Computed values

compound & symmetry & method & result \\
\hline
SrInSi & #194 & DFT-r2SCAN & nearest-neighbour bond length d(In–Si) 2.65 Å; nearest-neighbour bond length d(Sr–Si) 3.30 Å; nearest-neighbour bond length d(Sr–In) 3.31 Å \\
BaZnSn$_{2}$F$_{8}$ & #2 & r²SCAN+rVV10 & nearest-neighbour bond length d(Zn–F) 1.93 Å; nearest-neighbour bond length d(Sn–F) 2.18 Å; nearest-neighbour bond length d(Ba–F) 2.67 Å \\
KPu$_{2}$SnBr$_{8}$ & #10 & r²SCAN+rVV10 & nearest-neighbour bond length d(Pu–Br) 2.91 Å; nearest-neighbour bond length d(Sn–Br) 2.94 Å; nearest-neighbour bond length d(K–Br) 3.16 Å \\
La$_{2}$GaAl & #38 & DFT-r2SCAN & nearest-neighbour bond length d(Ga–Al) 2.62 Å; nearest-neighbour bond length d(La–Ga) 3.27 Å; nearest-neighbour bond length d(La–Al) 3.29 Å \\
Ag$_{3}$Mn(IO$_{3}$)$_{6}$ & #2 & DFT-r2SCAN & nearest-neighbour bond length d(I–O) 1.80 Å; nearest-neighbour bond length d(Mn–O) 1.92 Å; nearest-neighbour bond length d(Ag–O) 2.39 Å \\
Bi$_{4}$Po$_{2}$O$_{9}$Br$_{2}$ & #99 & r²SCAN+rVV10 & nearest-neighbour bond length d(Po–O) 1.99 Å; nearest-neighbour bond length d(Bi–O) 2.22 Å; nearest-neighbour bond length d(Bi–Br) 3.40 Å \\
RbPuF$_{6}$ & #148 & DFT-r2SCAN & nearest-neighbour bond length d(Pu–F) 2.06 Å; nearest-neighbour bond length d(Rb–F) 2.95 Å \\
ZrSb2 & Pnnm & DFT-r2SCAN & distance between nearest antimony atoms 2.92 Å; nearest-neighbour bond length d(Zr–Sb) 2.96 Å \\